With r²SCAN, we obtain for TiAl [P4/mmm] (L10 structure, in tension along [110], other stresses relaxed) (remark: this method missed its lab check; in r2SCAN an instability sets in before the peak) an ideal tensile strength (ITS, first local maximum in true stress) of 10.9 GPa and a σ_ideal/E of 0.065. With GGA-PBEsol, we obtain for orthorhombic zirconium oxide [No. 29] (polar orthorhombic, shortest axis b and longest a, tensile loading along [100] with the other five stress components relaxed) (remark: the same calculation in r2SCAN missed its lab check; the functionals may not fail in the same way) an ideal tensile strength (ITS, first local maximum in true stress) of 12.2 GPa. With RPBE, we obtain for Cd replacing Al at the Σ7 (321)[-111] symmetrical tilt grain boundary in face-centred cubic Al (Cd boundary coverage Γ = 1/(0.30 nm²), extension normal to the boundary at 0 K with the in-plane lattice clamped, bicrystal with 52 sites, least width 4.9 Å and 14 Å between adjacent boundaries) (remark: not checked against measurements; a rearranged structure's, as its atoms slid first; usually a few % past an instability) a theoretical tensile strength from the maximum of the normal stress–strain curve of 6.1 GPa. With r²SCAN, we obtain for a perfect crystal of CsCl-type NiAl (pulled normal to (112) at 0 K with the lateral lattice held and no shear, in its smallest cell, which allows no slip) (remark: not checked against measurements) a theoretical tensile strength from the maximum of the normal stress–strain curve of 29.7 GPa. Calculations on cubic boron monophosphide [No. 216] (under [100] uniaxial tensile stress) with r²SCAN (remark: this method missed its lab check; in r2SCAN an instability sets in before the peak) yield an ideal tensile strength (ITS, first local maximum in true stress) of 72.5 GPa and a σ_ideal/E of 0.215. With GGA-PBEsol, we obtain for Ti2AlC [P63/mmc] (MAX-phase structure, in tension along [0001], other stresses relaxed) (remark: the same calculation in r2SCAN missed its lab check) an ideal tensile strength (ITS, first local maximum in true stress) of 26.7 GPa. With RPBE, we obtain for Ti2AlN [P63/mmc] (MAX-phase structure, in tension along [0001], other stresses relaxed) (remark: the same calculation in r2SCAN missed its lab check) an ideal tensile strength (ITS, first local maximum in true stress) of 26.8 GPa. Calculations on orthorhombic nickel monogermanide [No. 62] (MnP prototype, b < a < c setting, [010] tensile loading, other stresses relaxed to zero) with r²SCAN (remark: this method missed its lab check) yield an ideal tensile strength (ITS, first local maximum in true stress) of 12.7 GPa and a σ_ideal/E of 0.111.